Simulation summary

Q: What does PBEsol give for Pt substituting for Pd (12-fold site) in Pd7SnP2 in Fmmm (1 in 21)?
A: The density of electronic states g(E) within roughly 0.4 eV on either side of the Fermi level is 0.430 states/eV per atom.

Task: estimate the r2SCAN+rVV10 result for a (001)-oriented surface of MoPt2 in Immm (film thickness 16.5 Å).
Answer: WF 5.56 eV